Computed values

the gas-phase ion-pair formation e⁻ + LaCl3(thf) → LaCl3⁻ + THF⁺ + e⁻, thf: tetrahydrofuran
functional: r²SCAN-D4//ωB97X-D3(BJ)
remark: not checked against measurements
reaction threshold energy from thermochemistry at 0 K: 8.74 eV